First-principles data

compound, symmetry, system, functional, remark, substitution energy E_sub [eV]
triclinic Ca5Pd2, "P-1, No. 2", "titanium incorporated on the calcium sublattice (4-fold site), site fraction 1/20", r²SCAN, -, 1.34
orthorhombic K2P2Si, "Ibam, No. 72", "indium incorporated on the silicon sublattice, site fraction 1/6", revTPSS, doubtful: it includes the strain energy of another functional's geometry, 1.44
Au3Cu2, I4/mmm, "Pt substituting for Cu, 1 in 10", HSE, doubtful: it includes the strain energy of another functional's geometry, 0.05
reidite (O4SiZr), "I4_1/a, No. 88", "sulfur incorporated on the oxygen sublattice, site fraction 1/16", r²SCAN+D3(BJ)-ATM, -, 5.53
monoclinic FeNiSe4, "C2/m, No. 12", "manganese incorporated on the nickel sublattice, site fraction 1/6", rVV10, -, -0.43
rhombohedral Hg3STe3Zn, "R3m, No. 160", "indium incorporated on the zinc sublattice, site fraction 1/4", optPBE-vdW, doubtful: it includes the strain energy of another functional's geometry, 0.50
rhombohedral Ca2IrRh3, "R-3m, No. 166", "manganese incorporated on the iridium sublattice, site fraction 1/4", GGA-PBEsol, -, 0.25
tetragonal Hf5Si4, "P4_12_12, No. 92", "titanium incorporated on the hafnium sublattice (6-fold site), site fraction 1/20", PET-MAD-S 1.6 (machine-learned potential), -, -0.13
triclinic BiBr, "P-1, No. 2", "selenium incorporated on the bismuth sublattice (site 3 of 4), site fraction 1/16", MACE-MPA-0+D3(BJ) (machine-learned potential), -, -0.38
CaMn2SnO6, R3, "Cd substituting for Mn (site 2 of 2), 1 in 8", r²SCAN, doubtful: two programs disagree under PBEsol, 1.65
tetragonal Al4Au3Ca2In, "P-4m2, No. 115", "cadmium incorporated on the indium sublattice, site fraction 1/4", GGA-PBEsol, -, 0.12
cubic AlCu3, "Pm-3n, No. 223", "germanium incorporated on the aluminum sublattice, site fraction 1/8", r²SCAN, -, 0.59
keatite (O2Si), -, "fluorine incorporated on the oxygen sublattice (site 1 of 3), site fraction 1/24", HSE, -, 2.73
cubic Ag3Pt, "Pm-3m, No. 221", "antimony incorporated on the silver sublattice, site fraction 1/24", GGA-PBEsol, -, -0.95
monoclinic Ag5Au7, "C2/m, No. 12", "zinc incorporated on the silver sublattice (next to 5 Ag and 7 Au), site fraction 1/15", PET-MAD-S 1.6 (machine-learned potential), -, -0.24
monoclinic AgAl4Co2Ni, "C2/m, No. 12", "iridium incorporated on the cobalt sublattice, site fraction 1/8", SevenNet-l3i5 (machine-learned potential), -, -0.73